{"formula": "a Si dangling bond (backed by two N and one O) near the interface of Si2N2O on Si(001)", "case": "3.5 Å into the amorphous Si2N2O from interface 1, total charge 0, reaction: Si-H + HF → Si-F + H2", "xc": "DFT (r2SCAN)", "remark": "one path at one site in one model; not checked against measurements", "initial-state energy EIS referenced to the isolated neutral passivated dangling bond and HF(g) [eV]": -0.10, "transition state (TS) energy with the non-interacting neutral passivated defect and HF gas molecule as the reference [eV]": 1.33, "ΔE(∞), reactants and products each at infinite separation [eV]": -1.33}
{"formula": "a Ga dangling bond (backed by three N) near the interface of Si3N4 on the polar faces of GaN", "case": "0.6 Å into the GaN from interface 1, the Ga face, (0001), of GaN against Si3N4, total charge 0, reaction: Ga-H + HF → Ga-F + H2", "xc": "r²SCAN+rVV10", "remark": "one path at one site in one model; not checked against measurements", "initial-state energy EIS referenced to the isolated neutral passivated dangling bond and HF(g) [eV]": 1.38, "ΔE of the final state (reference: passivated site alone at q = 0 and free HF) [eV]": 0.50, "ΔE(∞), reactants and products each at infinite separation [eV]": -1.53}